DFT results

When omega-Ta (P6/mmm, No. 191) is calculated with r2SCAN (remark: doubtful: it includes the strain energy of another functional's geometry), the ΔE vs. BCC is 241.0 meV per atom.